Calculated properties

| Compound | Space group | Functional | Magnetization M [μB per atom] |
|---|---|---|---|
| monoclinic Y2CoSiGe | C2/m | PBE | 0.00 |
| trigonal Sn2VSe3Te3 | P3m1 | PBE | 0.15 |
| orthorhombic Ba2CoVO6 | Pmm2 | r2SCAN | 0.32 |
| GaVGe2 | P3m1 | LDA | 0.00 |